DFT results

Q: What does r²SCAN+rVV10 with HSE06 band edges give for P4/mmm MnAl(201) on P-62m CaP(10-10) (remark: this method failed a lab check: a barrier's change between two metals on one substrate)?
A: The electron barrier is 0.336 eV and the hole barrier is 0.691 eV.

Task: estimate the r²SCAN with HSE06 band edges result for thallium on top of aluminum antimonide (110) (remark: this method failed a lab check: a barrier's change between two contacts on one III–V crystal; this method failed a lab check: a barrier's change between two nitrides or other such compounds on Si or Ge).
Answer: electron barrier 1.17 eV and hole barrier 0.406 eV

Task: estimate the r²SCAN+rVV10 with HSE06 band edges result for L12 VRh3 (110)/half-Heusler yttrium platinum antimonide (110) (remark: this method failed a lab check: a barrier's change between two metals on one substrate).
Answer: electron barrier 0.717 eV and hole barrier -0.0749 eV

Q: What does r²SCAN+rVV10 with HSE06 band edges give for oP10-CrB4 (001)/palmierite-type strontium orthovanadate (0001) (remark: this method failed a lab check: a barrier's change between two metals on one substrate)?
A: The electron barrier is 1.76 eV and the hole barrier is 3.47 eV.